low-k organosilicate glass (SiCOH) with a 1:3 CH3:Si ratio (Si30C10O55H30 supercell), reaction Si-CH3 + H2S → Si-SH + CH4 of one molecule with one Si-CH3 bond, lowest located in a site search for this bond type / PBE0-D3(BJ) on r2SCAN+rVV10 geometries (remark: barely checked against measurements; the glass is a bond-switching model; probably about 0.2 eV too low, to judge by coupled cluster on molecules) / transition-state energy (relative to the free gas and the empty glass): 2.02 eV
OH/H2O-terminated GaN(0001) (3:1 ratio, one ligand on every top Ga), etch step *Ga + *OH + HF(g) + H2O(g) → *Ga-F + H2O(g) + H2O(g) (HF turning OH into H2O, with H2O as the proton's relay), 1.05 nm² surface cell / rev-vdW-DF2//r2SCAN+rVV10 (remark: not checked against measurements; a barrierless path may exist; a lower path may exist; the polar slab has an unscreened field; the surface is metastable, as it has a lower form) / transition-state energy (relative to the separated reactants): -0.76 eV
amorphous SiOₓ with x = 1.75 (modelled as Si40O70), reaction Si-Si + NH3 → Si-NH2 + H-Si of one molecule with one Si-Si bond, at one 2.32 Å bond picked as typical, with the attacked Si bonded to 3 O and 1 Si, and the leaving Si to 2 O and 2 Si at angles of 106°, 106° and 117° to the bond / PBE0-D3(BJ) on r2SCAN+rVV10 geometries (remark: barely checked against measurements; the glass is a bond-switching model; probably about 0.2 eV too low, to judge by coupled cluster on molecules; the search may have missed a lower form) / transition-state energy (relative to the free gas and the empty glass): 2.94 eV
amorphous Al2SiO5, reaction Al-O + NH3 → Al-NH2 + H-O of one molecule with one Al-O bond, mean over 2 typical bonds / r2SCAN on r2SCAN+rVV10 geometries (remark: barely checked against measurements; a learned potential made the glass; probably about 0.2 eV too low, to judge by coupled cluster on molecules; the search is unsure in glasses with a metal; at some sites the attacked bond doesn't fully break) / transition-state energy (relative to the free gas and the empty glass): 3.09 eV
F-terminated Si(100)-(2×1), one F per dimer atom, etch step Cl(g) → Cl (on its neighbour Si), with none of the surface's bonds parted (the first reaction of Cl• near the Si-Si back bond of (*Si)2SiF2; once the site has reacted with 1 F2), 1.18 nm² surface cell / rev-vdW-DF2//r2SCAN+rVV10 (remark: r2SCAN+rVV10 missed its lab check on barriers; a barrierless path may exist; a lower path may exist; another bond may react more easily; its electronic state is in doubt; semilocal DFT tends to lower or remove radicals' barriers; the etchant has already bound at the start; the path was followed in a higher electronic state; the saddle may be that of another motion; without the halogen atom's spin-orbit coupling) / transition-state energy (relative to the separated reactants): -1.51 eV
hydroxylated β-Ga2O3(010) with a terminal-OH coverage of 5.8 per nm² and a bridging-OH coverage of 5.8 per nm², reaction O-H* + In(NMe2)3 → O-In(NMe2)2* + HNMe2 (first ligand exchange), 1.37 nm² surface cell / rev-vdW-DF2//r2SCAN+rVV10 (remark: r2SCAN+rVV10 missed its lab check on barriers; a barrierless path may exist) / transition-state energy (relative to the separated reactants): -1.60 eV / reverse barrier (from the adsorbed products): 0.04 eV
amorphous SiOₓ with x = 1.5 (modelled as Si44O66), reaction Si-O + HCl → Si-Cl + H-O of one molecule with one Si-O bond, at one 1.63 Å bond picked as typical, with the attacked Si bonded to 3 O and 1 Si, and the leaving O to 2 Si at an angle of 146° to the bond / r2SCAN on r2SCAN+rVV10 geometries (remark: barely checked against measurements; the glass is a bond-switching model; probably about 0.2 eV too low, to judge by coupled cluster on molecules; the attacked bond doesn't fully break) / transition-state energy (relative to the free gas and the empty glass): 1.60 eV / activation barrier (from the molecule's lowest state beside the bond): 1.16 eV
a-As2Se3, reaction Se-Se + HF → Se-F + H-Se of one molecule with one Se-Se bond, one selected 2.35 Å bond with a low TS, the attacked Se bonded to 1 Se and 1 As, the leaving Se bonded to 1 Se and 1 As at 92° to the bond / rev-vdW-DF2 on r2SCAN+rVV10 geometries (remark: barely checked against measurements; a learned potential made the glass; other bonds change too; probably about 0.2 eV too low, to judge by coupled cluster on molecules; the highest of 2 saddles; the attacked bond doesn't fully break; a higher saddle may lie on the way) / transition-state energy (relative to the free gas and the empty glass): 1.24 eV / activation barrier (from the molecule's lowest state beside the bond): 1.64 eV
a-InGaZnO4, reaction Zn-O + NH3 → Zn-NH2 + H-O of one molecule with one Zn-O bond, on average for 2 bonds taken as representative / PBE0-D3(BJ) on r2SCAN+rVV10 geometries (remark: barely checked against measurements; a learned potential made the glass; probably about 0.2 eV too low, to judge by coupled cluster on molecules; the search is unsure in glasses with a metal; the molecule may have easier ways to react; at some sites the attacked bond doesn't fully break) / transition-state energy (relative to the free gas and the empty glass): 1.82 eV
B- and P-doped silica glass with B:P:Si = 3:2:14 (simulated as Si28B6P4O75), reaction B-O + HBr → B-Br + H-O of one molecule with one B-O bond, lowest located in a site search for this bond type / r2SCAN+rVV10 (remark: barely checked against measurements; the glass is a bond-switching model; probably about 0.2 eV too low, to judge by coupled cluster on molecules; the attacked bond doesn't fully break) / transition-state energy (relative to the free gas and the empty glass): 0.64 eV
hydrogenated a-C containing 36 atom % H (C96H54 supercell), reaction C-C + HBr → C-Br + H-C of one molecule with one C-C bond, representative 1.57 Å C–C bond, attacked C with 1 H + 3 C neighbours, leaving C with 4 C at 98°, 104°, 121° to the bond / rev-vdW-DF2 on r2SCAN+rVV10 geometries (remark: barely checked against measurements; the glass is a bond-switching model; probably about 0.2 eV too low, to judge by coupled cluster on molecules; the highest of 2 saddles; the product is barely a minimum) / transition-state energy (relative to the free gas and the empty glass): 4.05 eV / activation barrier (from the molecule's lowest state beside the bond): 2.64 eV
α-cristobalite SiO2(101) with a surface NH2 density of 4.9 nm⁻², etch step (*O)3SiF + HCl(g) → (*O)2SiClF + *OH (HCl breaking the Si-O back bond), 1.63 nm² surface cell / r2SCAN+rVV10 (remark: this method missed its lab check on barriers; the surface is metastable, as it has a lower form) / transition-state energy (relative to the separated reactants): 1.03 eV / reverse barrier: 0.41 eV
a-Ta3N5, reaction Ta-N + NH3 → Ta-NH2 + H-N of one molecule with one Ta-N bond, for one 1.97 Å Ta–N bond chosen for its low-energy transition state, attacked Ta coordinated by 5 N, leaving N by 3 Ta, Ta–N–Ta angles 100° and 135° to that bond / r2SCAN on r2SCAN+rVV10 geometries (remark: barely checked against measurements; a learned potential made the glass; other bonds change too; probably about 0.2 eV too low, to judge by coupled cluster on molecules; the search is unsure in glasses with a metal; the attacked bond doesn't fully break) / transition-state energy (relative to the free gas and the empty glass): 0.73 eV
β-Si3N4(0001) terminated with 6.0 NH2 and 6.0 NH groups per nm², reaction N-SiHCl2* + NH2 → N-SiHCl(NH2)* + Cl (ligand's substitution by a radical; following N-H* + SiHCl3 → N-SiHCl2* + HCl; the grafted Si is bonded to one NH of the surface), 1.50 nm² surface cell / HSE06-D3(BJ)//r2SCAN+rVV10 with a ωB97M-V cluster correction (remark: not checked against measurements; a barrierless path may exist; a higher saddle may lie on the way; a lower path may exist) / transition-state energy (relative to the separated reactants): 0.22 eV
a-GeS2, reaction S-S + CH3OH → S-OCH3 + H-S of one molecule with one S-S bond, on average for 3 bonds taken as representative / r2SCAN+rVV10 (remark: barely checked against measurements; a learned potential made the glass; probably about 0.2 eV too low, to judge by coupled cluster on molecules) / transition-state energy (relative to the free gas and the empty glass): 2.50 eV / activation barrier (from the molecule's lowest state beside the bond): 2.89 eV
a-Si2N2O, reaction Si-N + HCl → Si-Cl + H-N of one molecule with one Si-N bond, one site chosen for a low TS energy: bond length 1.73 Å, Si under attack bound to 1 O and 3 N, departing N bound to 3 Si at 93° and 156° from the bond / rev-vdW-DF2 on r2SCAN+rVV10 geometries (remark: barely checked against measurements; a learned potential made the glass; probably about 0.2 eV too low, to judge by coupled cluster on molecules; the attacked bond doesn't fully break; a higher saddle may lie on the way) / transition-state energy (relative to the free gas and the empty glass): 0.95 eV / activation barrier (from the molecule's lowest state beside the bond): 0.62 eV